r2SCAN+U+rVV10 gives Cs2NiI4 (P4/mmm) a hole mass (in the ab plane) of 1.2 m_e.